First-principles data

SnO$_{2}$ (amorphous), one Ne atom, lowest-energy interstitial site of one cell, centre 1.49 Å from the nearest pristine host atom, shortest contact with the host Ne···O 2.38 Å
functional: r²SCAN on r²SCAN+rVV10 geometries
remark: not checked against measurements; a learned potential made the glass; bonds of the glass change
dissolution energy (referenced to the free gas, negative if favorable): 0.68 eV

trimolybdenum silicide [Pm$\bar{3}$n, no. 223], interstitial S atom (S$_{\mathrm{i}}$), most stable configuration, S chemical potential from H$_{2}$S (reactant) and H$_{2}$ (product)
functional: RPBE on rescaled r²SCAN geometries
remark: not checked against measurements
solution energy without ZPE correction: 5.71 eV
solution energy E$_{sol}$ with r²SCAN ZPE: 5.66 eV

Mo$_{3}$Al [Pm$\bar{3}$n, no. 223], La-for-Al substitution (La$_{\mathrm{Al}}$), chemical potentials bounded by the elemental phases or spontaneous vacancy formation, competing compounds not considered
functional: PBEsol on r²SCAN geometries
remark: not checked against measurements
dissolution energy of La from bulk La (Mo-rich): 4.23 eV
dissolution energy of La from bulk La (Al-rich): 5.18 eV

an extra Ir atom in amorphous CaMgSi2O6, charge -1, Fermi level at mid-gap, mean over cells' lowest sites
functional: r2SCAN meta-GGA
remark: not checked against measurements; a learned potential made the glass
insertion energy relative to bulk Ir: 4.20 eV
solution energy relative to a free Ir atom: -2.91 eV

zirconium diboride [P6/mmm, no. 191], interstitial Na atom (Na$_{\mathrm{i}}$)
functional: r2SCAN meta-GGA
remark: not checked against measurements; may not be converged with the cell's size
heat of solution of Na from bulk sodium: 11.49 eV

zirconium carbide [Fm$\bar{3}$m, no. 225], Ag-for-C substitution (Ag$_{\mathrm{C}}$)
functional: PBEsol on r²SCAN geometries
remark: not checked against measurements
Ag impurity formation energy, referenced to bulk Ag and diamond: 4.33 eV

divanadium nitride [P$\bar{3}$1m, no. 162], Os-for-vanadium substitution (Os$_{\mathrm{V}}$), chemical potentials bounded by the elemental phases or spontaneous vacancy formation, competing compounds not considered
functional: RPBE on r²SCAN geometries
remark: not checked against measurements
dissolution energy of Os from bulk Os (V-rich): 2.38 eV
dissolution energy of Os from bulk Os (N-rich): 1.11 eV

amorphous Sc$_{2}$O$_{3}$ with one added Ir atom, total charge -1, E$_{F}$ halfway between the band edges, sample mean over cells with the metal at each cell's lowest-energy site
functional: HSE06 on r²SCAN geometries
remark: not checked against measurements; a learned potential made the glass
solution energy relative to a free Ir atom: -2.31 eV

tantalum disilicide [P6$_{2}$22, no. 180], Ir-for-Ta substitution (Ir$_{\mathrm{Ta}}$), chemical potentials bounded by the elemental phases or spontaneous vacancy formation, competing compounds not considered
functional: r2SCAN meta-GGA
remark: not checked against measurements
dissolution energy of Ir from bulk Ir (Ta-rich): 1.39 eV
dissolution energy of Ir from bulk Ir (Si-rich): 0.01 eV

interstitial Mn in a-SiN:H with 20 at.% H, total charge +2, E$_{F}$ halfway between the band edges, sample mean over cells with the metal at each cell's lowest-energy site
functional: r²SCAN+rVV10 on r²SCAN geometries
remark: not checked against measurements; the glass is a bond-switching model; the guest binds to a flaw of the glass in some cells
insertion energy relative to bulk Mn: 1.54 eV
solution energy relative to a free Mn atom: -1.91 eV

rhodium silicide [Pnma, no. 62], Zn-for-Si substitution (Zn$_{\mathrm{Si}}$), chemical potentials bounded by the elemental phases or spontaneous vacancy formation, competing compounds not considered
functional: RPBE on r²SCAN geometries
remark: not checked against measurements
dissolution energy of Zn from bulk Zn (Rh-rich): -0.19 eV
dissolution energy of Zn from bulk Zn (Si-rich): 1.39 eV

an extra Be atom in amorphous W50Si20N30, relaxed from the largest voids, mean over sites
functional: RPBE on r²SCAN geometries
remark: not checked against measurements; a learned potential made the glass
insertion energy relative to bulk Be: -0.31 eV

titanium carbide [Fm$\bar{3}$m, no. 225], one I atom captured by the Ti monovacancy, I coordinated by 6 C, vacancy formation energy included, I from HI releasing H$_{2}$, removed Ti referenced to elemental Ti
functional: r2SCAN meta-GGA
remark: not checked against measurements
solution energy without ZPE correction: 10.40 eV
heat of solution with zero-point correction: 10.42 eV

NbSi2 [P6222], Ta on Si's site, rich limits set by the pure elements or spontaneous vacancies, ignoring other compounds
functional: optB86b-vdW on r²SCAN geometries
remark: not checked against measurements
dissolution energy of Ta from bulk Ta (Nb-rich): 1.16 eV
dissolution energy of Ta from bulk Ta (Si-rich): 1.96 eV

pentatitanium trisilicide [P6$_{3}$/mcm, no. 193], one Br atom captured by the Si monovacancy, Br adjacent to 9 Ti and 2 Si, including the cost of creating the vacancy, HBr as Br source with H$_{2}$ as by-product, elemental reservoir for the removed Si
functional: PBEsol on rescaled r²SCAN geometries
remark: not checked against measurements
solution energy without ZPE correction: 2.14 eV
solution energy E$_{sol}$ with r²SCAN ZPE: 2.14 eV

GeSe$_{2}$ (amorphous), one He atom, lowest-energy interstitial site of one cell, centre 3.54 Å from the nearest pristine host atom, shortest contact with the host He···Se 3.54 Å
functional: r²SCAN+rVV10
remark: not checked against measurements; a learned potential made the glass
dissolution energy (referenced to the free gas, negative if favorable): -0.03 eV
zero-point energy correction to the solution energy: 0.01 eV

Sc$_{2}$O$_{3}$ (amorphous), one Ne atom, lowest-energy interstitial site of one cell, centre 2.08 Å from the nearest pristine host atom, shortest contact with the host Ne···O 2.56 Å
functional: r²SCAN on r²SCAN+rVV10 geometries
remark: not checked against measurements; a learned potential made the glass; bonds of the glass change
dissolution energy (referenced to the free gas, negative if favorable): 0.43 eV

extra tin atom in H-free silicon oxycarbide glass containing 9% C, total charge +2, E$_{F}$ halfway between the band edges, sample mean over cells with the metal at each cell's lowest-energy site
functional: DD-PBE0 on r²SCAN geometries
remark: not checked against measurements; the glass is a bond-switching model
solution energy relative to a free Sn atom: -1.13 eV

NiSi2 [Fm-3m], interstitial C, most stable site, C next to 3 Si and 1 Ni, C taken from diamond
functional: r²SCAN+rVV10 on rescaled r²SCAN geometries
remark: not checked against measurements
solution energy without ZPE correction: 3.50 eV

vanadium disilicide [P6$_{2}$22, no. 180], interstitial N atom (N$_{\mathrm{i}}$), energetically preferred site, N with 2 Si and 3 V neighbors, NH$_{3}$ as the N source, H$_{2}$ released
functional: RPBE on rescaled r²SCAN geometries
remark: not checked against measurements
solution energy without ZPE correction: 2.93 eV
solution energy E$_{sol}$ with r²SCAN ZPE: 2.54 eV

amorphous TaB$_{2}$ with one added Sb atom, inserted into the largest voids, then relaxed, average over sites
functional: RPBE on r²SCAN geometries
remark: not checked against measurements; a learned potential made the glass
insertion energy relative to bulk Sb: 3.62 eV

purple plague [Fm$\bar{3}$m, no. 225], Os-for-Au substitution (Os$_{\mathrm{Au}}$), chemical potentials bounded by the elemental phases or spontaneous vacancy formation, competing compounds not considered
functional: optB86b-vdW on r²SCAN geometries
remark: not checked against measurements
dissolution energy of Os from bulk Os (Au-rich): 0.49 eV
dissolution energy of Os from bulk Os (Al-rich): -0.83 eV

amorphous AlN with one added Co atom, q = 0, ensemble mean over amorphous models, lowest-energy site in each
functional: HSE06 on r²SCAN geometries
remark: not checked against measurements; a learned potential made the glass
solution energy relative to a free Co atom: -1.89 eV

molybdenum monocarbide [P$\bar{6}$m2, no. 187], Os-for-Mo substitution (Os$_{\mathrm{Mo}}$), chemical potentials bounded by the elemental phases or spontaneous vacancy formation, competing compounds not considered
functional: optB86b-vdW on r²SCAN geometries
remark: not checked against measurements
dissolution energy of Os from bulk Os (Mo-rich): 0.85 eV
dissolution energy of Os from bulk Os (C-rich): 0.40 eV

TiSi$_{2}$O$_{6}$ (amorphous), one CH4 molecule, lowest-energy interstitial site of one cell, centre 3.04 Å from the nearest pristine host atom, shortest contact with the host H···O 2.56 Å
functional: rev-vdW-DF2 on r²SCAN+rVV10 geometries
remark: not checked against measurements; a learned potential made the glass
dissolution energy (referenced to the free gas, negative if favorable): -0.27 eV

amorphous As$_{2}$Se$_{3}$ with one added Ni atom, total charge -1, E$_{F}$ halfway between the band edges, sample mean over cells with the metal at each cell's lowest-energy site
functional: DD-PBE0 on r²SCAN geometries
remark: not checked against measurements; a learned potential made the glass; the guest binds to a flaw of the glass in some cells
solution energy relative to a free Ni atom: -3.94 eV

amorphous W$_{50}$Si$_{20}$N$_{30}$ with one added Zn atom, inserted into the largest voids, then relaxed, average over sites
functional: RPBE on r²SCAN geometries
remark: not checked against measurements; a learned potential made the glass; the glass settled further at some sites
insertion energy relative to bulk Zn: 0.82 eV

one Co atom inserted into an a-C:H network containing 36% hydrogen, q = 0, ensemble mean over amorphous models, lowest-energy site in each
functional: r²SCAN+rVV10 on r²SCAN geometries
remark: not checked against measurements; the glass is a bond-switching model; charge or spin leaves the guest in some cells; the glass settled further in some cells
insertion energy relative to bulk Co: 1.46 eV
solution energy relative to a free Co atom: -3.43 eV

hafnium nitride [Fm$\bar{3}$m, no. 225], Ge-for-Hf substitution (Ge$_{\mathrm{Hf}}$), chemical potentials bounded by the elemental phases or spontaneous vacancy formation, competing compounds not considered
functional: optB86b-vdW on r²SCAN geometries
remark: not checked against measurements
dissolution energy of Ge from bulk Ge (Hf-rich): 4.77 eV
dissolution energy of Ge from bulk Ge (N-rich): 3.11 eV

titanium trialuminide [I4/mmm, no. 139], one P atom captured by the Ti monovacancy, P coordinated by 3 Ti and 9 Al, one Al displaced from its site onto the Ti sublattice, vacancy formation energy included, P from PH$_{3}$ with H$_{2}$ as by-product, removed Ti referenced to elemental Ti
functional: PBEsol on rescaled r²SCAN geometries
remark: not checked against measurements
solution energy without ZPE correction: 1.46 eV
solution energy E$_{sol}$ with r²SCAN ZPE: 1.27 eV

interstitial Nb in a-SiN:H with 20 at.% H, total charge +4, E$_{F}$ halfway between the band edges, sample mean over cells with the metal at each cell's lowest-energy site
functional: DD-PBE0 on r²SCAN geometries
remark: not checked against measurements; the glass is a bond-switching model; the guest binds to a flaw of the glass in some cells
solution energy relative to a free Nb atom: -0.46 eV

an extra W atom in borosilicate glass with four B to 15 Si, charge +2, Fermi level at mid-gap, mean over cells' lowest sites
functional: HSE06 on r²SCAN geometries
remark: not checked against measurements; the glass is a bond-switching model
solution energy relative to a free W atom: -0.87 eV